We ran r2SCAN molecular dynamics on the recoil ejection of Br from the surface of initially bare monoclinic HfO2(-111), then modified (added HBr: 0.8 per nm²) (kick along the outward normal to the Br atom, which has 3 Br-Hf bonds to the surface and is outermost, 1.31 nm² cell at 0 K, one trajectory after a recoil of 5.594 eV) and found that its force pulling the Br back (at 14.8 fs) is 1.47 eV/Å, its force pulling the Br back (at 29.8 fs) is 1.43 eV/Å, its force pulling the Br back (at 44.8 fs) is 1.16 eV/Å, its force pulling the Br back (at 62.8 fs) is 0.90 eV/Å and its force pulling the Br back (at 80.8 fs) is 0.69 eV/Å.